1. SrIr (0001) surface (R-3m): r2SCAN+rVV10 electron work function 2.78 eV
2. ordered Mg0.25Hg0.5Cd0.25Se (I-42m): hybrid DFT (HSE06) calculated minimum direct energy gap 1.13 eV, calculated band gap with SOC 1.01 eV
3. Sr2H2Te (P-3m1): hybrid DFT (HSE06) calculated energy band gap 2.41 eV
4. Cs2ZnSnTe4 (I-42m): r2SCAN+rVV10 average volume per atom 37.7 Å3/atom
5. Ti4CuAg (P4/mmm): DFT (r2SCAN) compression modulus 127 GPa
6. Co21Sn2B6 (Fm-3m), face: (1 0 0): DFT (r2SCAN) E_surf of the energetically most favourable (100) termination 1.65 J m⁻²
7. α-Cs2MoO4: r2SCAN+rVV10 magnetization M 0.00 μB per atom
8. BiZrO4 (P-1): DFT (r2SCAN) density ρ 7.60 g/cm^3, ΔE vs. competing phases 44 meV/atom, cohesive energy (E_coh) 5.60 eV per atom
9. Zn4Se3S (R3m), interstitial H: r2SCAN, against HSE06's band edges donor level below the CBM 0.93 eV, depth of the defect's deepest level from the nearer band edge 0.93 eV, acceptor CTL w.r.t. VBM 1.54 eV, formation energy of H_i⁺ at the VBM 0.78 eV
10. CaPtGe2 (100) surface (Immm): DFT (r2SCAN) E_surf 1.03 J m⁻²
11. Sn3Te2Se (P-3m1): HSE06 with spin-orbit coupling calculated energy band gap 0.10 eV
12. CsMo3S3 (21-30) surface (P63/m): DFT (r2SCAN) E_surf 0.24 J m⁻²
13. SrCa26O27 (Fm-3m): r2SCAN0 density ρ 3.49 g/cm^3, ΔE vs. competing phases 5 meV/atom
14. ilmenite-type LiAsO3: DD-RSH-CAM with spin-orbit coupling calculated energy band gap 7.38 eV
15. CuRhSnS4 (031) surface (Imma): DFT (r2SCAN) (remark: perhaps lowered by a distortion) E_surf 0.74 J m⁻²
16. La3PtSn3 (C2/m): DFT (r2SCAN) (remark: the magnetic order is undecided) magnetization M 0.11 μB per atom
17. ordered MgSe0.75S0.25 (R3m): hybrid DFT (HSE06) calculated minimum direct energy gap 3.69 eV
18. Zr4PbC2 (130) surface (Cmcm): r2SCAN+rVV10 electron work function 3.75 eV
19. Cu16Cd8Sn7MoTe32 (I-42m): r2SCAN+rVV10 enthalpy of formation -0.22 eV per atom
20. Zr8TaSi7O32 (I-4): PBE0 (remark: the magnetic order is undecided) site magnetic moment (max.) 0.30 Bohr magnetons, net magnetization 0.02 T
21. ordered Mn5Sn1.5Ge1.5 (10-12) surface (P-62m): DFT (r2SCAN) E_surf 0.78 J m⁻²
22. Pt2Ge3 (Pnma), Si at an interstitial site (Si_{i}): DFT (r2SCAN) relaxation volume Ω_rel of an interstitial silicon atom 17.4 Å3, net cell magnetic moment change ΔM for one added Si atom 0.00 Bohr magnetons
23. Nd3Te2 (Pnma): DFT (r2SCAN) shear modulus μ 32 GPa, Young's modulus E 82 GPa
24. Nb13Pt3 (Amm2): DFT (r2SCAN) density ρ 10.67 g/cm^3, ΔE vs. competing phases 91 meV/atom, cohesive energy (E_coh) 6.54 eV per atom, N(EF) 0.83 per eV per atom